DFT results

Calculations on SnNbS2Se2 in No. 156 with PBE+D3(BJ) yield a V/N of 21.3 Å3/atom.
Calculations on Mn3TeO6 (manganese orthotellurate) in No. 148 (-2.25% biaxial strain parallel to (11-20), zero out-of-plane strain) with PET-OMat-S (machine-learned potential) (remark: not the ground state) yield an elastic strain energy of 11.38 meV per atom and a mean in-plane stress (negative in compression) of -6.725 GPa.
With PBE, we obtain for tantalum niobium nitride (TaNbN2) in No. 5 (-0.5% biaxial strain parallel to (010)) a cell parameter a of 10.73 Å, a lattice parameter b of 5.255 Å, a lattice constant c of 5.807 Å, a crystal density of 10.93 g cm⁻³, an average nearest-neighbour interatomic distance of 2.088 Å and a shortest bond length from Ta to its first coordination sphere of 2.043 Å.
With PBEsol, we obtain for intermetallic TiMoCo6 in No. 187 (-2.4% biaxial strain parallel to (0001)) a calculated band-gap energy of 0.00 eV.
With MACE-MPA-0 (machine-learned potential), we obtain for intermetallic TiNiCuLi in No. 99 (remark: doubtful: it relaxed to a cell whose proportions differ from the given one's by over 8%) a bulk elastic modulus of 50 GPa.
Calculations on Zn2SeTe in P3m1 with r2SCANh yield a calculated smallest direct gap of 1.522 eV. When ZnSe0.5Te0.5 (alloy, F-43m) is measured, the band gap is 2.3 eV.
With MACE-MPA-0 (machine-learned potential), we obtain for lead cadmium selenide (Pb6CdSe7) in No. 166 a bulk elastic modulus of 45 GPa.
With LDA, we obtain for Y6AlC2Pb in No. 123 a V/N of 22.1 Å3/atom.